{"compound": "Zr2IrNi3", "space_group": "No. 166", "method": "HSE", "computed band gap Eg [eV]": 0.00}
{"compound": "TlInSeCl6", "space_group": "No. 82", "system": "-2.4% strain along [001], no Poisson relaxation", "method": "DFT-LDA", "strain energy per atom [meV atom⁻¹]": 1.885, "applied uniaxial stress (σ > 0 for tension) [GPa]": -1.084}